1. amorphous In2O3 with one O atom replaced by Cl, on a fourfold-coordinated O site with In neighbors at 2.10, 2.18, 2.21 and 2.22 Å in the defect-free host: r2SCAN (remark: a learned potential made the glass; not checked against measurements; one site in one model; includes a lasting rearrangement of the glass) ΔE for filling V_O with ½Cl2 (q = +2 → +1, E_F = E_CBM, negative if favorable) -0.92 eV